With Boltzmann equation in r2SCAN, with Y's mass set to 45, we obtain for YBiO3 (space group R3c) (temperature: 300, mass of: Y, mass: 45.0) an orientation-averaged phonon thermal conductivity at 300 K from the Boltzmann transport equation using r²SCAN and a modified mass for one element of 3.38 W/m-K, a largest eigenvalue of κ_lat (r2SCAN, phonon BTE, T = 300 K, one element's mass altered) of 3.47 W/m-K, a κ_lat along the lowest-conductivity axis (T = 300 K, BTE, r²SCAN, mass of one atomic species changed) of 3.33 W/m-K, a κL,max/κL,min at 300 K (r²SCAN, BTE, mass of one element modified) of 1.04, a direction-averaged κL at 300 K without isotope scattering (r2SCAN phonon BTE, modified atomic mass for one element) of 3.38 W/m-K and an average phonon linewidth-to-frequency ratio at 300 K from the r2SCAN Boltzmann transport equation with the mass of one element modified of 3.95 %. Calculations on Nd₂GeBr₂ (space group No. 164) (temperature: 300, mass of: Br, mass: 287.6) with Boltzmann equation in r2SCAN+rVV10, with Br's mass set to 287.6 yield an orientation-averaged phonon thermal conductivity at 300 K from the Boltzmann transport equation using r²SCAN and a modified mass for one element of 2.34 W/m-K, a largest eigenvalue of κ_lat (r2SCAN, phonon BTE, T = 300 K, one element's mass altered) of 3.26 W/m-K, a κ_lat along the lowest-conductivity axis (T = 300 K, BTE, r²SCAN, mass of one atomic species changed) of 0.50 W/m-K, a κL,max/κL,min at 300 K (r²SCAN, BTE, mass of one element modified) of 6.52, a direction-averaged κL at 300 K without isotope scattering (r2SCAN phonon BTE, modified atomic mass for one element) of 2.38 W/m-K and an average phonon linewidth-to-frequency ratio at 300 K from the r2SCAN Boltzmann transport equation with the mass of one element modified of 2.45 %. Calculations on Ir₂Ba₃O₉ (space group No. 167) (temperature: 300, mass of: Ba, mass: 300.0) with Boltzmann equation in r2SCAN, with Ba's mass set to 300 (remark: without scattering by spins) yield an orientation-averaged phonon thermal conductivity at 300 K from the Boltzmann transport equation using r²SCAN and a modified mass for one element of 1.56 W/m-K, a largest eigenvalue of κ_lat (r2SCAN, phonon BTE, T = 300 K, one element's mass altered) of 1.61 W/m-K, a κ_lat along the lowest-conductivity axis (T = 300 K, BTE, r²SCAN, mass of one atomic species changed) of 1.46 W/m-K, a κL,max/κL,min at 300 K (r²SCAN, BTE, mass of one element modified) of 1.10, a direction-averaged κL at 300 K without isotope scattering (r2SCAN phonon BTE, modified atomic mass for one element) of 1.57 W/m-K and a κph,a (300 K, r2SCAN BTE, modified mass for one atomic species) of 1.61 W/m-K. With Boltzmann equation in r2SCAN, with Cd's mass set to 24.3, we obtain for CdMg₅S₆ (space group No. 12) (temperature: 300, mass of: Cd, mass: 24.3) an orientation-averaged phonon thermal conductivity at 300 K from the Boltzmann transport equation using r²SCAN and a modified mass for one element of 8.47 W/m-K, a largest eigenvalue of κ_lat (r2SCAN, phonon BTE, T = 300 K, one element's mass altered) of 8.81 W/m-K, a κ_lat along the lowest-conductivity axis (T = 300 K, BTE, r²SCAN, mass of one atomic species changed) of 8.17 W/m-K, a κL,max/κL,min at 300 K (r²SCAN, BTE, mass of one element modified) of 1.08, a direction-averaged κL at 300 K without isotope scattering (r2SCAN phonon BTE, modified atomic mass for one element) of 8.62 W/m-K and an average phonon linewidth-to-frequency ratio at 300 K from the r2SCAN Boltzmann transport equation with the mass of one element modified of 1.86 %. With Boltzmann equation in r2SCAN+rVV10, with Zn's mass set to 300, we obtain for ZnSc2Se4 (space group Fd-3m) (temperature: 300, mass of: Zn, mass: 300.0) an orientation-averaged phonon thermal conductivity at 300 K from the Boltzmann transport equation using r²SCAN and a modified mass for one element of 4.53 W/m-K, a largest eigenvalue of κ_lat (r2SCAN, phonon BTE, T = 300 K, one element's mass altered) of 4.53 W/m-K, a κ_lat along the lowest-conductivity axis (T = 300 K, BTE, r²SCAN, mass of one atomic species changed) of 4.53 W/m-K, a κL,max/κL,min at 300 K (r²SCAN, BTE, mass of one element modified) of 1.00, a direction-averaged κL at 300 K without isotope scattering (r2SCAN phonon BTE, modified atomic mass for one element) of 4.64 W/m-K and an average phonon linewidth-to-frequency ratio at 300 K from the r2SCAN Boltzmann transport equation with the mass of one element modified of 1.63 %. With Boltzmann equation in r2SCAN, with Mg's mass set to 40.1, we obtain for magnesium bismuthate (space group No. 162) (temperature: 300, mass of: Mg, mass: 40.1) an orientation-averaged phonon thermal conductivity at 300 K from the Boltzmann transport equation using r²SCAN and a modified mass for one element of 6.12 W/m-K, a largest eigenvalue of κ_lat (r2SCAN, phonon BTE, T = 300 K, one element's mass altered) of 6.77 W/m-K, a κ_lat along the lowest-conductivity axis (T = 300 K, BTE, r²SCAN, mass of one atomic species changed) of 4.84 W/m-K, a κL,max/κL,min at 300 K (r²SCAN, BTE, mass of one element modified) of 1.40, a direction-averaged κL at 300 K without isotope scattering (r2SCAN phonon BTE, modified atomic mass for one element) of 6.15 W/m-K and an average phonon linewidth-to-frequency ratio at 300 K from the r2SCAN Boltzmann transport equation with the mass of one element modified of 1.84 %. Calculations on Mg2TeSe (space group R3m) (temperature: 300, mass of: Te, mass: 79.0) with Boltzmann equation in r2SCAN+rVV10, with Te's mass set to 79 yield an orientation-averaged phonon thermal conductivity at 300 K from the Boltzmann transport equation using r²SCAN and a modified mass for one element of 15.20 W/m-K, a largest eigenvalue of κ_lat (r2SCAN, phonon BTE, T = 300 K, one element's mass altered) of 15.72 W/m-K, a κ_lat along the lowest-conductivity axis (T = 300 K, BTE, r²SCAN, mass of one atomic species changed) of 14.16 W/m-K, a κL,max/κL,min at 300 K (r²SCAN, BTE, mass of one element modified) of 1.11, a direction-averaged κL at 300 K without isotope scattering (r2SCAN phonon BTE, modified atomic mass for one element) of 16.05 W/m-K and an average phonon linewidth-to-frequency ratio at 300 K from the r2SCAN Boltzmann transport equation with the mass of one element modified of 0.81 %. Calculations on GeMoO4 (space group I41md) (temperature: 300, mass of: Ge, mass: 28.0) with Boltzmann equation in r2SCAN, with Ge's mass set to 28 (remark: without scattering by electrons or spins) yield an orientation-averaged phonon thermal conductivity at 300 K from the Boltzmann transport equation using r²SCAN and a modified mass for one element of 21.24 W/m-K, a largest eigenvalue of κ_lat (r2SCAN, phonon BTE, T = 300 K, one element's mass altered) of 24.88 W/m-K, a κ_lat along the lowest-conductivity axis (T = 300 K, BTE, r²SCAN, mass of one atomic species changed) of 19.42 W/m-K, a κL,max/κL,min at 300 K (r²SCAN, BTE, mass of one element modified) of 1.28, a direction-averaged κL at 300 K without isotope scattering (r2SCAN phonon BTE, modified atomic mass for one element) of 22.10 W/m-K and a κph,a (300 K, r2SCAN BTE, modified mass for one atomic species) of 19.42 W/m-K. Calculations on HgZn4S5 (space group R3m) (temperature: 300, mass of: Hg, mass: 116.7) with Boltzmann equation in r2SCAN+rVV10, with Hg's mass set to 116.7 yield an orientation-averaged phonon thermal conductivity at 300 K from the Boltzmann transport equation using r²SCAN and a modified mass for one element of 2.76 W/m-K, a largest eigenvalue of κ_lat (r2SCAN, phonon BTE, T = 300 K, one element's mass altered) of 3.63 W/m-K, a κ_lat along the lowest-conductivity axis (T = 300 K, BTE, r²SCAN, mass of one atomic species changed) of 1.03 W/m-K, a κL,max/κL,min at 300 K (r²SCAN, BTE, mass of one element modified) of 3.52, a direction-averaged κL at 300 K without isotope scattering (r2SCAN phonon BTE, modified atomic mass for one element) of 2.85 W/m-K and an average phonon linewidth-to-frequency ratio at 300 K from the r2SCAN Boltzmann transport equation with the mass of one element modified of 4.95 %. Calculations on langasite-type BTGS (temperature: 300, mass of: Ba, mass: 87.6) with Boltzmann equation in r2SCAN, with Ba's mass set to 87.6 yield an orientation-averaged phonon thermal conductivity at 300 K from the Boltzmann transport equation using r²SCAN and a modified mass for one element of 2.85 W/m-K, a largest eigenvalue of κ_lat (r2SCAN, phonon BTE, T = 300 K, one element's mass altered) of 3.67 W/m-K, a κ_lat along the lowest-conductivity axis (T = 300 K, BTE, r²SCAN, mass of one atomic species changed) of 2.44 W/m-K, a κL,max/κL,min at 300 K (r²SCAN, BTE, mass of one element modified) of 1.50, a direction-averaged κL at 300 K without isotope scattering (r2SCAN phonon BTE, modified atomic mass for one element) of 2.86 W/m-K and an average phonon linewidth-to-frequency ratio at 300 K from the r2SCAN Boltzmann transport equation with the mass of one element modified of 2.36 %. Calculations on Bi₂Mn₂Ca (space group No. 164) (temperature: 300, mass of: Bi, mass: 74.9) with Boltzmann equation in r2SCAN, with Bi's mass set to 74.9 (remark: without scattering by spins) yield an orientation-averaged phonon thermal conductivity at 300 K from the Boltzmann transport equation using r²SCAN and a modified mass for one element of 3.98 W/m-K, a largest eigenvalue of κ_lat (r2SCAN, phonon BTE, T = 300 K, one element's mass altered) of 4.00 W/m-K, a κ_lat along the lowest-conductivity axis (T = 300 K, BTE, r²SCAN, mass of one atomic species changed) of 3.94 W/m-K, a κL,max/κL,min at 300 K (r²SCAN, BTE, mass of one element modified) of 1.01, a direction-averaged κL at 300 K without isotope scattering (r2SCAN phonon BTE, modified atomic mass for one element) of 3.99 W/m-K and a κph,a (300 K, r2SCAN BTE, modified mass for one atomic species) of 4.00 W/m-K. Calculations on In₂Cu₂TeS₃ (space group No. 5) (temperature: 300, mass of: Te, mass: 32.1) with Boltzmann equation in r2SCAN, with Te's mass set to 32.1 yield an orientation-averaged phonon thermal conductivity at 300 K from the Boltzmann transport equation using r²SCAN and a modified mass for one element of 6.99 W/m-K, a largest eigenvalue of κ_lat (r2SCAN, phonon BTE, T = 300 K, one element's mass altered) of 7.33 W/m-K, a κ_lat along the lowest-conductivity axis (T = 300 K, BTE, r²SCAN, mass of one atomic species changed) of 6.60 W/m-K, a κL,max/κL,min at 300 K (r²SCAN, BTE, mass of one element modified) of 1.11, a direction-averaged κL at 300 K without isotope scattering (r2SCAN phonon BTE, modified atomic mass for one element) of 7.02 W/m-K and an average phonon linewidth-to-frequency ratio at 300 K from the r2SCAN Boltzmann transport equation with the mass of one element modified of 2.02 %. With Boltzmann equation in r2SCAN+rVV10, with Si's mass set to 107.2, we obtain for SiTe (space group Cmc21) (temperature: 300, mass of: Si, mass: 107.2) an orientation-averaged phonon thermal conductivity at 300 K from the Boltzmann transport equation using r²SCAN and a modified mass for one element of 8.45 W/m-K, a largest eigenvalue of κ_lat (r2SCAN, phonon BTE, T = 300 K, one element's mass altered) of 12.32 W/m-K, a κ_lat along the lowest-conductivity axis (T = 300 K, BTE, r²SCAN, mass of one atomic species changed) of 1.32 W/m-K, a κL,max/κL,min at 300 K (r²SCAN, BTE, mass of one element modified) of 9.33, a direction-averaged κL at 300 K without isotope scattering (r2SCAN phonon BTE, modified atomic mass for one element) of 8.68 W/m-K and an average phonon linewidth-to-frequency ratio at 300 K from the r2SCAN Boltzmann transport equation with the mass of one element modified of 0.78 %. Calculations on germanium disulfide (space group No. 166) (temperature: 300, mass of: Ge, mass: 118.7) with Boltzmann equation in r2SCAN+rVV10, with Ge's mass set to 118.7 yield an orientation-averaged phonon thermal conductivity at 300 K from the Boltzmann transport equation using r²SCAN and a modified mass for one element of 7.18 W/m-K, a direction-averaged κL at 300 K without isotope scattering (r2SCAN phonon BTE, modified atomic mass for one element) of 7.32 W/m-K, an average phonon linewidth-to-frequency ratio at 300 K from the r2SCAN Boltzmann transport equation with the mass of one element modified of 2.87 %, a wave-like tunneling fraction of the lattice thermal conductivity at 300 K from the Boltzmann transport equation in r2SCAN with the mass of one element altered of 2.09 %, a 4-phonon to total scattering rate ratio τ_4ph⁻¹/τ_tot⁻¹ for heat-carrying modes with one element's mass rescaled (phonon BTE, r2SCAN, 300 K) of 4.2 % and a phonon mean free path at 50% cumulative lattice thermal conductivity at 300 K (BTE, r2SCAN, one element's mass changed) of 52.6 nm. Calculations on CaGa10O16 (space group R3m) (temperature: 300, mass of: Ca, mass: 24.3) with Boltzmann equation in r2SCAN, with Ca's mass set to 24.3 yield an orientation-averaged phonon thermal conductivity at 300 K from the Boltzmann transport equation using r²SCAN and a modified mass for one element of 4.68 W/m-K, a largest eigenvalue of κ_lat (r2SCAN, phonon BTE, T = 300 K, one element's mass altered) of 5.78 W/m-K, a κ_lat along the lowest-conductivity axis (T = 300 K, BTE, r²SCAN, mass of one atomic species changed) of 4.14 W/m-K, a κL,max/κL,min at 300 K (r²SCAN, BTE, mass of one element modified) of 1.40, a direction-averaged κL at 300 K without isotope scattering (r2SCAN phonon BTE, modified atomic mass for one element) of 4.70 W/m-K and an average phonon linewidth-to-frequency ratio at 300 K from the r2SCAN Boltzmann transport equation with the mass of one element modified of 2.70 %. Calculations on silver gallium telluride (space group No. 122) (temperature: 300, mass of: Ag, mass: 6.9) with Boltzmann equation in r2SCAN+rVV10, with Ag's mass set to 6.9 yield an orientation-averaged phonon thermal conductivity at 300 K from the Boltzmann transport equation using r²SCAN and a modified mass for one element of 3.39 W/m-K, a largest eigenvalue of κ_lat (r2SCAN, phonon BTE, T = 300 K, one element's mass altered) of 3.53 W/m-K, a κ_lat along the lowest-conductivity axis (T = 300 K, BTE, r²SCAN, mass of one atomic species changed) of 3.10 W/m-K, a κL,max/κL,min at 300 K (r²SCAN, BTE, mass of one element modified) of 1.14, a direction-averaged κL at 300 K without isotope scattering (r2SCAN phonon BTE, modified atomic mass for one element) of 3.44 W/m-K and an average phonon linewidth-to-frequency ratio at 300 K from the r2SCAN Boltzmann transport equation with the mass of one element modified of 3.26 %. With Boltzmann equation in r2SCAN, with Hg's mass set to 66.6, we obtain for GaHg₂CuS₄ (space group No. 121) (temperature: 300, mass of: Hg, mass: 66.6) an orientation-averaged phonon thermal conductivity at 300 K from the Boltzmann transport equation using r²SCAN and a modified mass for one element of 1.46 W/m-K, a largest eigenvalue of κ_lat (r2SCAN, phonon BTE, T = 300 K, one element's mass altered) of 1.60 W/m-K, a κ_lat along the lowest-conductivity axis (T = 300 K, BTE, r²SCAN, mass of one atomic species changed) of 1.17 W/m-K, a κL,max/κL,min at 300 K (r²SCAN, BTE, mass of one element modified) of 1.37, a direction-averaged κL at 300 K without isotope scattering (r2SCAN phonon BTE, modified atomic mass for one element) of 1.46 W/m-K and an average phonon linewidth-to-frequency ratio at 300 K from the r2SCAN Boltzmann transport equation with the mass of one element modified of 5.46 %. With Boltzmann equation in r2SCAN, with Cu's mass set to 107.9, we obtain for Ga₂Cu₂Se₃S (space group No. 5) (temperature: 300, mass of: Cu, mass: 107.9) an orientation-averaged phonon thermal conductivity at 300 K from the Boltzmann transport equation using r²SCAN and a modified mass for one element of 4.72 W/m-K, a largest eigenvalue of κ_lat (r2SCAN, phonon BTE, T = 300 K, one element's mass altered) of 4.98 W/m-K, a κ_lat along the lowest-conductivity axis (T = 300 K, BTE, r²SCAN, mass of one atomic species changed) of 4.58 W/m-K, a κL,max/κL,min at 300 K (r²SCAN, BTE, mass of one element modified) of 1.09, a direction-averaged κL at 300 K without isotope scattering (r2SCAN phonon BTE, modified atomic mass for one element) of 4.74 W/m-K and an average phonon linewidth-to-frequency ratio at 300 K from the r2SCAN Boltzmann transport equation with the mass of one element modified of 2.56 %. With Boltzmann equation in r2SCAN, with Ge's mass set to 28.1, we obtain for lithium metagermanate (space group No. 36) (temperature: 300, mass of: Ge, mass: 28.1) an orientation-averaged phonon thermal conductivity at 300 K from the Boltzmann transport equation using r²SCAN and a modified mass for one element of 14.10 W/m-K, a largest eigenvalue of κ_lat (r2SCAN, phonon BTE, T = 300 K, one element's mass altered) of 18.00 W/m-K, a κ_lat along the lowest-conductivity axis (T = 300 K, BTE, r²SCAN, mass of one atomic species changed) of 10.99 W/m-K, a κL,max/κL,min at 300 K (r²SCAN, BTE, mass of one element modified) of 1.64, a direction-averaged κL at 300 K without isotope scattering (r2SCAN phonon BTE, modified atomic mass for one element) of 14.34 W/m-K and an average phonon linewidth-to-frequency ratio at 300 K from the r2SCAN Boltzmann transport equation with the mass of one element modified of 1.34 %. Calculations on silver aluminum telluride (space group No. 122) (temperature: 300, mass of: Al, mass: 108.0) with Boltzmann equation in r2SCAN+rVV10, with Al's mass set to 108 yield an orientation-averaged phonon thermal conductivity at 300 K from the Boltzmann transport equation using r²SCAN and a modified mass for one element of 1.72 W/m-K, a largest eigenvalue of κ_lat (r2SCAN, phonon BTE, T = 300 K, one element's mass altered) of 1.76 W/m-K, a κ_lat along the lowest-conductivity axis (T = 300 K, BTE, r²SCAN, mass of one atomic species changed) of 1.70 W/m-K, a κL,max/κL,min at 300 K (r²SCAN, BTE, mass of one element modified) of 1.03, a direction-averaged κL at 300 K without isotope scattering (r2SCAN phonon BTE, modified atomic mass for one element) of 1.72 W/m-K and an average phonon linewidth-to-frequency ratio at 300 K from the r2SCAN Boltzmann transport equation with the mass of one element modified of 3.51 %. Calculations on calcium ferrate(VI) (space group No. 88) (temperature: 300, mass of: Ca, mass: 87.6) with Boltzmann equation in r2SCAN, with Ca's mass set to 87.6 (remark: without scattering by spins) yield an orientation-averaged phonon thermal conductivity at 300 K from the Boltzmann transport equation using r²SCAN and a modified mass for one element of 2.69 W/m-K, a largest eigenvalue of κ_lat (r2SCAN, phonon BTE, T = 300 K, one element's mass altered) of 3.10 W/m-K, a κ_lat along the lowest-conductivity axis (T = 300 K, BTE, r²SCAN, mass of one atomic species changed) of 1.85 W/m-K, a κL,max/κL,min at 300 K (r²SCAN, BTE, mass of one element modified) of 1.68, a direction-averaged κL at 300 K without isotope scattering (r2SCAN phonon BTE, modified atomic mass for one element) of 2.71 W/m-K and a κph,a (300 K, r2SCAN BTE, modified mass for one atomic species) of 3.10 W/m-K. Calculations on BaSiTeO6 (space group P312) (temperature: 300, mass of: Ba, mass: 40.0) with Boltzmann equation in r2SCAN, with Ba's mass set to 40 yield an orientation-averaged phonon thermal conductivity at 300 K from the Boltzmann transport equation using r²SCAN and a modified mass for one element of 11.08 W/m-K, a largest eigenvalue of κ_lat (r2SCAN, phonon BTE, T = 300 K, one element's mass altered) of 13.94 W/m-K, a κ_lat along the lowest-conductivity axis (T = 300 K, BTE, r²SCAN, mass of one atomic species changed) of 5.37 W/m-K, a κL,max/κL,min at 300 K (r²SCAN, BTE, mass of one element modified) of 2.59, a direction-averaged κL at 300 K without isotope scattering (r2SCAN phonon BTE, modified atomic mass for one element) of 11.22 W/m-K and an average phonon linewidth-to-frequency ratio at 300 K from the r2SCAN Boltzmann transport equation with the mass of one element modified of 1.10 %. With Boltzmann equation in r2SCAN, with P's mass set to 74.9, we obtain for NaGe₃P₃ (space group No. 26) (temperature: 300, mass of: P, mass: 74.9) an orientation-averaged phonon thermal conductivity at 300 K from the Boltzmann transport equation using r²SCAN and a modified mass for one element of 3.90 W/m-K, a largest eigenvalue of κ_lat (r2SCAN, phonon BTE, T = 300 K, one element's mass altered) of 9.18 W/m-K, a κ_lat along the lowest-conductivity axis (T = 300 K, BTE, r²SCAN, mass of one atomic species changed) of 0.70 W/m-K, a κL,max/κL,min at 300 K (r²SCAN, BTE, mass of one element modified) of 13.04, a direction-averaged κL at 300 K without isotope scattering (r2SCAN phonon BTE, modified atomic mass for one element) of 4.00 W/m-K and an average phonon linewidth-to-frequency ratio at 300 K from the r2SCAN Boltzmann transport equation with the mass of one element modified of 1.24 %. Calculations on Ga₄GeAs₂Te (space group No. 121) (temperature: 300, mass of: Te, mass: 77.2) with Boltzmann equation in r2SCAN+rVV10, with Te's mass set to 77.2 yield an orientation-averaged phonon thermal conductivity at 300 K from the Boltzmann transport equation using r²SCAN and a modified mass for one element of 19.04 W/m-K, a largest eigenvalue of κ_lat (r2SCAN, phonon BTE, T = 300 K, one element's mass altered) of 19.66 W/m-K, a κ_lat along the lowest-conductivity axis (T = 300 K, BTE, r²SCAN, mass of one atomic species changed) of 17.81 W/m-K, a κL,max/κL,min at 300 K (r²SCAN, BTE, mass of one element modified) of 1.10, a direction-averaged κL at 300 K without isotope scattering (r2SCAN phonon BTE, modified atomic mass for one element) of 19.52 W/m-K and an average phonon linewidth-to-frequency ratio at 300 K from the r2SCAN Boltzmann transport equation with the mass of one element modified of 0.68 %. With Boltzmann equation in r2SCAN+rVV10, with Sn's mass set to 72.6, we obtain for SnAsS (space group No. 2) (temperature: 300, mass of: Sn, mass: 72.6) an orientation-averaged phonon thermal conductivity at 300 K from the Boltzmann transport equation using r²SCAN and a modified mass for one element of 3.48 W/m-K, a largest eigenvalue of κ_lat (r2SCAN, phonon BTE, T = 300 K, one element's mass altered) of 6.55 W/m-K, a κ_lat along the lowest-conductivity axis (T = 300 K, BTE, r²SCAN, mass of one atomic species changed) of 1.24 W/m-K, a κL,max/κL,min at 300 K (r²SCAN, BTE, mass of one element modified) of 5.27, a direction-averaged κL at 300 K without isotope scattering (r2SCAN phonon BTE, modified atomic mass for one element) of 3.50 W/m-K and an average phonon linewidth-to-frequency ratio at 300 K from the r2SCAN Boltzmann transport equation with the mass of one element modified of 1.79 %. Calculations on Cu2ZnSiTe2S2 (space group C2) (temperature: 300, mass of: Te, mass: 32.1) with Boltzmann equation in r2SCAN+rVV10, with Te's mass set to 32.1 yield an orientation-averaged phonon thermal conductivity at 300 K from the Boltzmann transport equation using r²SCAN and a modified mass for one element of 7.05 W/m-K, a largest eigenvalue of κ_lat (r2SCAN, phonon BTE, T = 300 K, one element's mass altered) of 7.39 W/m-K, a κ_lat along the lowest-conductivity axis (T = 300 K, BTE, r²SCAN, mass of one atomic species changed) of 6.82 W/m-K, a κL,max/κL,min at 300 K (r²SCAN, BTE, mass of one element modified) of 1.08, a direction-averaged κL at 300 K without isotope scattering (r2SCAN phonon BTE, modified atomic mass for one element) of 7.15 W/m-K and an average phonon linewidth-to-frequency ratio at 300 K from the r2SCAN Boltzmann transport equation with the mass of one element modified of 2.45 %. Calculations on Ga₂SiSe (space group No. 122) (temperature: 300, mass of: Ga, mass: 27.0) with Boltzmann equation in r2SCAN, with Ga's mass set to 27 yield an orientation-averaged phonon thermal conductivity at 300 K from the Boltzmann transport equation using r²SCAN and a modified mass for one element of 14.25 W/m-K, a largest eigenvalue of κ_lat (r2SCAN, phonon BTE, T = 300 K, one element's mass altered) of 14.66 W/m-K, a κ_lat along the lowest-conductivity axis (T = 300 K, BTE, r²SCAN, mass of one atomic species changed) of 13.42 W/m-K, a κL,max/κL,min at 300 K (r²SCAN, BTE, mass of one element modified) of 1.09, a direction-averaged κL at 300 K without isotope scattering (r2SCAN phonon BTE, modified atomic mass for one element) of 14.86 W/m-K and an average phonon linewidth-to-frequency ratio at 300 K from the r2SCAN Boltzmann transport equation with the mass of one element modified of 0.91 %. With Boltzmann equation in r2SCAN, with N's mass set to 59, we obtain for spinel tin nitride (temperature: 300, mass of: N, mass: 59.0) an orientation-averaged phonon thermal conductivity at 300 K from the Boltzmann transport equation using r²SCAN and a modified mass for one element of 25.17 W/m-K, a largest eigenvalue of κ_lat (r2SCAN, phonon BTE, T = 300 K, one element's mass altered) of 25.17 W/m-K, a κ_lat along the lowest-conductivity axis (T = 300 K, BTE, r²SCAN, mass of one atomic species changed) of 25.17 W/m-K, a κL,max/κL,min at 300 K (r²SCAN, BTE, mass of one element modified) of 1.00, a direction-averaged κL at 300 K without isotope scattering (r2SCAN phonon BTE, modified atomic mass for one element) of 25.85 W/m-K and an average phonon linewidth-to-frequency ratio at 300 K from the r2SCAN Boltzmann transport equation with the mass of one element modified of 0.47 %. With Boltzmann equation in r2SCAN+rVV10, with I's mass set to 35.5, we obtain for CrSI (space group Pmmn) (temperature: 300, mass of: I, mass: 35.5) (remark: without scattering by spins) an orientation-averaged phonon thermal conductivity at 300 K from the Boltzmann transport equation using r²SCAN and a modified mass for one element of 12.93 W/m-K, a largest eigenvalue of κ_lat (r2SCAN, phonon BTE, T = 300 K, one element's mass altered) of 22.90 W/m-K, a κ_lat along the lowest-conductivity axis (T = 300 K, BTE, r²SCAN, mass of one atomic species changed) of 1.46 W/m-K, a κL,max/κL,min at 300 K (r²SCAN, BTE, mass of one element modified) of 15.73, a direction-averaged κL at 300 K without isotope scattering (r2SCAN phonon BTE, modified atomic mass for one element) of 13.07 W/m-K and a κph,a (300 K, r2SCAN BTE, modified mass for one atomic species) of 22.90 W/m-K. Calculations on TiGeO4 (space group P-421m) (temperature: 300, mass of: Ge, mass: 47.9) with Boltzmann equation in r2SCAN, with Ge's mass set to 47.9 yield an orientation-averaged phonon thermal conductivity at 300 K from the Boltzmann transport equation using r²SCAN and a modified mass for one element of 8.78 W/m-K, a largest eigenvalue of κ_lat (r2SCAN, phonon BTE, T = 300 K, one element's mass altered) of 8.82 W/m-K, a κ_lat along the lowest-conductivity axis (T = 300 K, BTE, r²SCAN, mass of one atomic species changed) of 8.72 W/m-K, a κL,max/κL,min at 300 K (r²SCAN, BTE, mass of one element modified) of 1.01, a direction-averaged κL at 300 K without isotope scattering (r2SCAN phonon BTE, modified atomic mass for one element) of 8.86 W/m-K and an average phonon linewidth-to-frequency ratio at 300 K from the r2SCAN Boltzmann transport equation with the mass of one element modified of 3.39 %. With Boltzmann equation in r2SCAN+rVV10, with Al's mass set to 69, we obtain for Cu2Al2TeSe3 (space group C2) (temperature: 300, mass of: Al, mass: 69.0) an orientation-averaged phonon thermal conductivity at 300 K from the Boltzmann transport equation using r²SCAN and a modified mass for one element of 6.95 W/m-K, a largest eigenvalue of κ_lat (r2SCAN, phonon BTE, T = 300 K, one element's mass altered) of 7.40 W/m-K, a κ_lat along the lowest-conductivity axis (T = 300 K, BTE, r²SCAN, mass of one atomic species changed) of 6.50 W/m-K, a κL,max/κL,min at 300 K (r²SCAN, BTE, mass of one element modified) of 1.14, a direction-averaged κL at 300 K without isotope scattering (r2SCAN phonon BTE, modified atomic mass for one element) of 7.01 W/m-K and an average phonon linewidth-to-frequency ratio at 300 K from the r2SCAN Boltzmann transport equation with the mass of one element modified of 1.69 %. Calculations on Ga₄ZnSb₄Te (space group No. 160) (temperature: 300, grain: 20, mass of: Zn, mass: 200.6) with Boltzmann equation in r2SCAN+rVV10, with Zn's mass set to 200.6 yield an orientation-averaged phonon thermal conductivity at 300 K from the Boltzmann transport equation using r²SCAN and a modified mass for one element of 10.40 W/m-K, a largest eigenvalue of κ_lat (r2SCAN, phonon BTE, T = 300 K, one element's mass altered) of 12.56 W/m-K, a κ_lat along the lowest-conductivity axis (T = 300 K, BTE, r²SCAN, mass of one atomic species changed) of 6.07 W/m-K, a κL,max/κL,min at 300 K (r²SCAN, BTE, mass of one element modified) of 2.07, a direction-averaged κL at 300 K without isotope scattering (r2SCAN phonon BTE, modified atomic mass for one element) of 10.76 W/m-K and an average phonon linewidth-to-frequency ratio at 300 K from the r2SCAN Boltzmann transport equation with the mass of one element modified of 0.72 %.